DFT results

With DFT (LDA), we obtain for zincblende gallium nitride (pressurized to 1.5 GPa) a calculated band gap of 2.0 eV. In experiments on GaN (zincblende, F-43m) at ambient pressure, the band gap is 3.3 eV (0 K, direct).